First-principles data

PBEsol gives a vanadium dopant on a Zr site in ordered Hf0.5Zr0.5Mo2 (F-43m, no. 216) (1 in 4) a substitution energy E_sub of 1.57 eV.